DFT results

According to PBE+D3(BJ), Si$_5$C$_4$Ge (Cm) has a D(E) averaged from about 0.4 eV below to about 0.4 eV above E$_F$ of 0.079 states/eV per atom.

At the AM05 level, Mn$_3$Cu$_2$AuSn$_2$ (Pm) shows a D(E) averaged from about 0.4 eV below to about 0.4 eV above E$_F$ of 0.748 states/eV per atom, a spin polarization P close to the Fermi level of -27.91 % and a maximum atom-resolved spin moment of 3.132 μB.

At the LDA level, SnGe (Iba2) shows a D(E) averaged from about 0.4 eV below to about 0.4 eV above E$_F$ of 0.273 states/eV per atom.

According to PW91, In (indium) (Fm$\bar{3}$m) has a D(E) averaged from about 0.4 eV below to about 0.4 eV above E$_F$ of 0.477 states/eV per atom.

According to PBE, Au$_2$Ag$_7$In$_2$Sn (Amm2) has a D(E) averaged from about 0.4 eV below to about 0.4 eV above E$_F$ of 0.281 states/eV per atom and a mixing energy relative to Au$_2$Ag$_7$Sn$_3$ and Au$_2$Ag$_7$In$_3$ in the Amm2 structure of 1.723 meV atom⁻¹.

At the PBEsol level, LiAu2 (P-3m1) (under +1.2% of biaxial strain in the (0001) plane ({111} on the underlying cubic axes)) (remark: doubtful) shows a D(E) averaged from about 0.4 eV below to about 0.4 eV above E$_F$ of 0.228 states/eV per atom.

According to SCAN, CsCl-type LiHg (Pm$\bar{3}$m) has a D(E) averaged from about 0.4 eV below to about 0.4 eV above E$_F$ of 0.305 states/eV per atom.

According to PBE, Zr substituting for Hf (site 2 of 2) in HfTaN2 (Amm2) (16.7% Zr) has a D(E) averaged from about 0.4 eV below to about 0.4 eV above E$_F$ of 0.316 states/eV per atom.

According to LAK, B at the C position (site 2 of 2) in Zr$_2$CN (P$\bar{3}$m1) (on 1 of 9 sublattice sites) has a D(E) averaged from about 0.4 eV below to about 0.4 eV above E$_F$ of 0.214 states/eV per atom.

At the r²SCAN level, CoNiCu (P3m1) shows a D(E) averaged from about 0.4 eV below to about 0.4 eV above E$_F$ of 0.880 states/eV per atom, a spin polarization P close to the Fermi level of -67.05 % and a maximum atom-resolved spin moment of 1.954 μB.

According to PBE, Cs$_2$MgTiBr$_6$ (P$\bar{3}$m1) (remark: doubtful) has a D(E) averaged from about 0.4 eV below to about 0.4 eV above E$_F$ of 0.348 states/eV per atom and a spin polarization P close to the Fermi level of 100 %.

At the WC level, a neutral Al-on-Ni antisite (9-fold site) in YNiAl (P$\bar{6}$2m) (27-atom supercell) shows a D(E) averaged from about 0.4 eV below to about 0.4 eV above E$_F$ of 0.683 states/eV per atom.

According to r²SCAN, neutral H in an interstitial position in In$_2$GaTe$_3$ (P$\bar{3}$m1) (24-atom supercell) has a D(E) averaged from about 0.4 eV below to about 0.4 eV above E$_F$ of 0.375 states/eV per atom.

According to PBE+D3, a neutral Sn-on-Cd antisite in BaCdSnH$_2$ (P3m1) (40-atom supercell) has a D(E) averaged from about 0.4 eV below to about 0.4 eV above E$_F$ of 0.133 states/eV per atom.

At the r²SCAN level, a neutral Pt-on-Pd antisite (6-fold site) in Ti$_3$Pt$_2$Pd$_3$Si$_8$ (Pm) (32-atom supercell) shows a D(E) averaged from about 0.4 eV below to about 0.4 eV above E$_F$ of 0.424 states/eV per atom.

At the PBE level, Co$_2$PdNi$_4$ (C2/m) shows a D(E) averaged from about 0.4 eV below to about 0.4 eV above E$_F$ of 1.353 states/eV per atom, a spin polarization P close to the Fermi level of -69.72 % and a maximum atom-resolved spin moment of 1.796 μB.

At the LDA level, NbSi7C8 (P3m1) shows a D(E) averaged from about 0.4 eV below to about 0.4 eV above E$_F$ of 0.127 states/eV per atom.

At the MS2 level, ZrMoSe$_2$Te$_2$ (P3m1) shows a D(E) averaged from about 0.4 eV below to about 0.4 eV above E$_F$ of 0.408 states/eV per atom.

According to revPBE, a sheet of TaS$_2$ (tantalum(IV) sulfide) (remark: doubtful) has a D(E) averaged from about 0.4 eV below to about 0.4 eV above E$_F$ of 0.611 states/eV per atom.

According to LDA, FeNiSi4 (R-3m) has a D(E) averaged from about 0.4 eV below to about 0.4 eV above E$_F$ of 0.428 states/eV per atom.

At the LDA level, Pd at the Co position in Mo$_3$CoB$_3$ (Cmcm) (on 1 of 6 sublattice sites) shows a D(E) averaged from about 0.4 eV below to about 0.4 eV above E$_F$ of 0.456 states/eV per atom.

At the optB88-vdW level, Ni$_3$PtGeSi$_3$ (Pm) shows a D(E) averaged from about 0.4 eV below to about 0.4 eV above E$_F$ of 0.321 states/eV per atom.

According to PBEsol, Sn2W2S4Te3Se (P3m1) has a D(E) averaged from about 0.4 eV below to about 0.4 eV above E$_F$ of 0.365 states/eV per atom.

At the r2SCAN+D3(BJ) level, Mg$_4$Ag$_3$Au (Im$\bar{3}$m) shows a D(E) averaged from about 0.4 eV below to about 0.4 eV above E$_F$ of 0.264 states/eV per atom.